compound & method & spin contribution to the Cr magnetic moment [μ_B] \\
\hline
uvarovite (Ca$_{3}$Cr$_{2}$O$_{12}$Si$_{3}$) & r2SCAN+rVV10 & 2.43 \\